According to the RPA on formation and cohesion (on r2SCAN's orbitals), Fe3Mn3Ni2Zr4 (P-6m2, #187) has an E_coh (RPA) of 4.58 eV/atom. According to the RPA on formation and cohesion (on r2SCAN's orbitals), Fe2O3 (C2/m) has an E_coh (RPA) of 4.82 eV/atom. Measurements on Fe2O3 (hexagonal, R-3c) find a cohesive energy of 4.9479 eV per atom (0 K). According to the RPA on formation and cohesion (on r2SCAN's orbitals), Fe4ScZr (F-43m, #216) has an E_coh (RPA) of 4.70 eV/atom. At the the RPA on formation and cohesion (on r2SCAN's orbitals) level, PtSn4 (P3_121, #152) shows an E_coh (RPA) of 4.03 eV/atom. According to the RPA on formation and cohesion (on r2SCAN's orbitals), ScTaMnCo3 (R3m) has an E_coh (RPA) of 4.69 eV/atom. According to the RPA on formation and cohesion (on r2SCAN's orbitals), Heusler Co2MnTi has an E_coh (RPA) of 4.13 eV/atom. According to the RPA on formation and cohesion (on r2SCAN's orbitals), C54 TiGe2 (Fddd) has an E_coh (RPA) of 4.49 eV/atom.